{"compound": "non-crystalline In-Zn oxide of metal composition In:Zn = 1:2", "system": "O atom (bonded to 1 In and 3 Zn; 3.78 Å from the defect) at an O vacancy holding one H (charge -1; as H on metal; the missing O was bonded to 1 In and 3 Zn; nearest metals Zn at 1.9 Å, Zn at 2.1 Å, In at 2.3 Å, Zn at 2.4 Å and Zn at 2.8 Å)", "method": "DFT-r2SCAN", "remark": "not checked against measurements; a learned potential made the glass; it may ionize in a larger cell; metals trap two of the electrons, and in HSE06 such forms are almost never as stable as charge +1; without the cell's charged background, about 0.2 eV higher per unit of positive charge; with the core hole its sign may differ", "initial-state ΔBE(O 1s) vs. the O mean in the defect-free film [eV]": -0.30, "initial-state O 1s core-level shift (CLS) from the same atom's binding energy in the pristine structure [eV]": -0.36}